Calculated properties

formula & case & theory & remark & result \\
\hline
non-crystalline In–Ga–Zn oxide with [In]:[Ga]:[Zn] = 2:3:1 & O atom (bonded to 2 In and 1 Ga; to 2 In and 2 Ga without the defect; 2.42 Å from the defect) at an O vacancy (charge +2; the missing O was bonded to 1 In and 2 Ga; nearest metals In at 2.2 Å, Ga at 2.2 Å, Ga at 2.3 Å, In at 3.4 Å and Zn at 3.4 Å) & r2SCAN & such values missed their lab check; a learned potential made the glass & ¹⁷O quadrupolar coupling constant C_Q 4.42 MHz; asymmetry η_Q of the quadrupole coupling tensor 0.43 \\
amorphous indium gallium oxide with an atomic In:Ga ratio of 2:1 & O atom (neighbours Ga at 1.84 Å (which has 4 O), In at 2.13 Å (5 O), In at 2.28 Å (5 O), In at 2.29 Å (6 O); 2.7 Å from the defect) at an O vacancy holding one H (charge +1; as H on metal; the missing O was bonded to 2 In and 1 Ga; nearest metals In at 2.0 Å, In at 2.1 Å, Ga at 2.8 Å, In at 3.1 Å and Ga at 3.2 Å) & LAK on r²SCAN geometries & such values missed their lab check; a learned potential made the glass; includes a lasting rearrangement of the glass; the sign means little, as η is near 1 & ¹⁷O quadrupolar coupling constant C_Q 2.69 MHz; asymmetry η_Q of the quadrupole coupling tensor 0.99 \\
amorphous indium gallium oxide with an atomic In:Ga ratio of 1:2 & O atom (bonded to 2 In and 2 Ga; 3.30 Å from the defect) at an O vacancy holding one H (charge +1; as H on metal; the missing O was bonded to 2 In and 1 Ga; nearest metals Ga at 1.9 Å, In at 2.2 Å, In at 2.4 Å, Ga at 3.0 Å and Ga at 3.4 Å) & LAK on r²SCAN geometries & such values missed their lab check; a learned potential made the glass & ¹⁷O quadrupolar coupling constant C_Q 2.25 MHz \\
amorphous In-Ga-Zn oxide (In:Ga:Zn = 1:1:4) & O atom (bonded to 1 Ga and 3 Zn; 2.71 Å from the defect) at interstitial H (charge -1; as a hydroxyl; nearest metals Zn at 2.5 Å, In at 2.5 Å, Zn at 2.6 Å, Zn at 2.6 Å and In at 2.7 Å) & LAK on r²SCAN geometries & such values missed their lab check; a learned potential made the glass; it may ionize in a larger cell; metals trap two of the electrons, and in HSE06 such forms are almost never as stable as charge +1; includes a lasting rearrangement of the glass & ¹⁷O quadrupolar coupling constant C_Q 2.12 MHz \\